First-principles data

We ran sX-LDA on SnCdSe2 (space group Pmmn) and found that its calculated smallest direct gap is 0.902 eV.
We ran HSE on Bi$_{2}$ZrO$_{5}$ (space group Cmc2$_{1}$) and found that its calculated smallest direct gap is 3.870 eV.
When KNaTl$_{2}$I$_{4}$ (space group P2/m) (ε = +3% along [100], all other strain components zero) is calculated with revM11, the calculated smallest direct gap is 7.691 eV.
We ran B1WC on BeS (space group P$\bar{3}$m1) (constrained to the BeSe lattice) and found that its calculated smallest direct gap is 5.522 eV.